First-principles data

Crystal, Functional, "d(ad–Ag), shortest, most stable site [Å]", zad − z_top(clean) at the lowest-energy site [Å], Bader partial charge at the energetically preferred site [e], Magnitude of the Hirshfeld atomic spin population N↑ − N↓ of the adatom at the minimum-energy site [μ_B]
a single Y adatom on Ag(111), r2SCAN+rVV10, 2.78, 2.09, 1.39, 0.00